Calculated properties

| compound | symmetry | case | functional | result |
|---|---|---|---|---|
| AlB3N4 | No. 6 | -1% strain applied along the [001] axis | LDA | computed lowest direct bandgap 3.518 eV |
| HfTiSe2Te2 | No. 164 | +1.5% strain applied along the [11-20] axis | HSE06+D3(BJ) | mean density of states in a window of roughly ±0.2 eV centred on E_F 0.285 states/eV per atom; energy relative to the unstrained structure 1.803 meV/atom; applied uniaxial stress (σ > 0 for tension) 1.585 GPa |
| HgHfCl6 | No. 148 | - | TASK | m_h* (harmonic average over directions) 2.048 m0 |
| BiSbOS2 | No. 129 | ε_biax = -3% in the (001) plane | rVV10 | energy relative to the unstrained structure 23.17 meV/atom; average in-plane stress (tensile positive) -5.902 GPa |
| ZnO | P63mc | +0.5% biaxial strain in the (11-20) plane | HSE06 | frequency of the lowest Γ-point optical mode (negative values denote imaginary frequencies) 32.26 cm-1 |
| MgSn5 | P-62m | +2.25% uniaxial strain along [0001] | LDA | computed band gap E_g 0.00 eV |
| MgCd2HgSeTe3 | No. 8 | - | MACE-MPA-0+D3(BJ) (machine-learned potential) | E_form -0.44 eV atom⁻¹ |
| Zr3SSe5 | No. 156 | - | rVV10 | volume 25.6 Å^3/atom |